With r2SCAN, for the best-conducting or the mean polarisation, we obtain for CuZnS2 [P3m1] an energy of the lowest plasmon for the best-conducting or the mean polarisation of 1.95 eV.
With Boltzmann equation in r2SCAN+rVV10, we obtain for GaAlSb2 [R3m] a share of the lattice thermal conductivity that is tunnelling between modes at 300 K by the Boltzmann equation in r2SCAN of 0.13 %, a ratio of the best direction's lattice thermal conductivity to the worst's at 300 K by the Boltzmann equation in r2SCAN of 1.08, a lattice thermal conductivity in its worst direction at 300 K by the Boltzmann equation in r2SCAN of 38.12 W/(m K), a mean width of the phonons, as a share of their frequency, in r2SCAN with dispersion forces at 300 K of 0.4 % and a mean lattice thermal conductivity at 300 K by the Boltzmann equation in r2SCAN of 40.16 W/(m K).
Calculations on ReOsGaAl2Si [C2] with HSEsol yield a static dielectric constant of 40.0.
Calculations on InGa2P3 [I-4m2] with r2SCAN+rVV10 yield a calculated band gap of 1.64 eV.
Calculations on Ca2Ti3O8 [C2/m] with r2SCAN+rVV10 yield a formation energy of -3.46 eV/atom.
With r2SCAN, we obtain for Pt2GaAl2Ge [Pnma] a volume of 17.2 Å³/atom.
Calculations on Y6Al2C [Fm-3m] (spin-orbit: if heavy) with r2SCAN yield a logarithmic mean energy of the phonons that couple in r2SCAN, with any correction for spin-orbit coupling of 15.0 meV, a London penetration depth without defects in r2SCAN, with any correction for spin-orbit coupling of 97 nm, a coherence length without defects in r2SCAN, with any correction for spin-orbit coupling of 454 nm and a product of λ and the phonons' mean square energy in r2SCAN, with any correction for spin-orbit coupling of 148 meV².
With optB86b-vdW, we obtain for BS [P63/mmc] a formation energy of -0.46 eV/atom.
With r2SCAN+U, we obtain for Ni3O4 [C2/m] a net magnetic moment of 0.00 μB/atom.
Calculations on RbTe2 [I4/mmm] with r2SCAN+rVV10 yield a net magnetic moment of 0.00 μB/atom.
Calculations on spinel ZnIn2O4 with r2SCAN yield a formation energy of -1.76 eV/atom.
Calculations on Lu2MoO6 [P2/c] with r2SCAN+U, under hydrostatic pressure yield a bulk modulus under hydrostatic pressure of 173 GPa.
Calculations on Zr3Ni3Sb4 [I-43d] with r2SCAN yield a density of 8.28 g/cm³, an energy above competing phases of 16 meV/atom and a cohesive energy of 4.84 eV/atom.
With r2SCAN, we obtain for TaNb6Al(010) surface [Pmm2] a surface energy of 2.35 J/m2.
Calculations on chalcopyrite LiAlTe2 with r2SCAN yield a volume of 30.2 Å³/atom.
Calculations on ordered MgCuSn0.75Ge0.25 [P-43m] with r2SCAN yield a shear modulus of 40 GPa and a Young's modulus of 101 GPa.
Calculations on Mo2TcGe(102) surface [P42/mmc] with PBEsol yield a surface energy of 2.61 J/m2.
With r2SCAN, we obtain for Al4As2S3 [C2] a density of 2.90 g/cm³, an energy above competing phases of 30 meV/atom and a cohesive energy of 4.16 eV/atom.
With r2SCAN+rVV10, we obtain for NaSc2PS2 [R-3m] a shear modulus of 44 GPa and a Young's modulus of 109 GPa.
With r2SCAN, we obtain for Mg2AuIn [P4/mmm] a bulk modulus of 60 GPa.
With r2SCAN, we obtain for Mg2PbN [R-3m] a formation energy of -0.56 eV/atom.
Calculations on Mo3AlGe4Si [C2] with r2SCAN yield a net magnetic moment of 0.00 μB/atom.
Calculations on ZrN [P63/mmc] with PBEsol yield a formation energy of -1.92 eV/atom. In experiments on ZrN (Fm-3m), the formation enthalpy is -87 kcal/mol (298 K).
With r2SCAN, we obtain for TaTc [Pm-3m] a net magnetic moment of 0.00 μB/atom.
With r2SCAN, we obtain for LiInGaAsS2 [Imm2] a density of 4.03 g/cm³, an energy above competing phases of 61 meV/atom and a cohesive energy of 3.46 eV/atom.
With r2SCAN, we obtain for Y2AlGe2 [P4/mbm] a volume of 21.1 Å³/atom.
Calculations on LiTbMgWN4 [Pc] with r2SCAN (remark: 4f levels left out) yield a calculated band gap of 3.45 eV.
With r2SCAN, we obtain for ordered Cu2SiSe0.5S2.5 [Cm] a bulk modulus of 85 GPa.
With r2SCAN, we obtain for LiSc5Zr3N9 [Fmm2] a bulk modulus of 214 GPa.
Calculations on NaCaIn4N4(001) surface [P2/m] with r2SCAN+rVV10 yield a surface energy of 1.01 J/m2.
With r2SCAN+rVV10, we obtain for Hg2CdSeS2 [Cmc21] a bulk modulus of 59 GPa.
Calculations on CaNiBN [P4/nmm] with r2SCAN yield a volume of 11.7 Å³/atom.